| formula | symmetry | case | theory | remark | result | observed |
|---|---|---|---|---|---|---|
| Ga2In2PSb3 | R3m | - | vdW-DF-cx | doubtful: it includes the strain energy of another functional's geometry | ΔEf -0.10 eV per atom | - |
| Ge2Bi2SeSTe3 | Cm | - | SevenNet-0 (machine-learned potential) | - | ΔEf -0.20 eV per atom | - |
| hafnium zirconium titanium silicide Hf2ZrTiSi8 | Pm | - | LDA | - | unit-cell parameter a 7.207 angstrom; lattice parameter b 3.604 angstrom; unit cell dimension c 7.289 angstrom | - |
| NaPSe2 | C2/m | neutral selenium vacancy (VSe) (5-fold site), 32-atom cell, from the pure elements | r2SCAN | - | formation enthalpy 1.95 eV | - |
| intermetallic WMo3 | Cmmm | (010) slab, 11.1 Å film | WC | doubtful: it includes the strain energy of another functional's geometry | surface energy γ 3.28 J/m2 | - |
| ZnCdSiO4 | I2_12_12_1 | aluminum on the silicon site (AlSi), 1 in 4 | PBEsol | - | unit-cell parameter a 6.801 angstrom; lattice parameter b 6.989 angstrom; unit cell dimension c 7.455 angstrom; ⟨dNN⟩ (dopant site, 4-fold coordination) 1.768 angstrom; ΔV/V (per-atom volumes) 0.959 % | - |
| copper silver sulfide | Cmcm | (100) slab, 5.9 Å film | PBE | doubtful: it includes the strain energy of another functional's geometry | surface energy γ 0.26 J/m2 | - |
| WC-type tantalum(III) nitride | - | (11-20) slab, 10.3 Å film | PBE | - | WF 4.43 eV | TaN (phase not stated): work function = 4.3 eV (film, approximate, gate metal) |